Simulation summary

r2SCAN+rVV10 predicts that NiH4I2O10·6H2O (P21/c) has an energy above hull of 26 meV/atom, a cohesive energy of 3.46 eV/atom, a density of 3.20 g/cm³ and a formation energy with spin-orbit coupling of -0.857 eV/atom.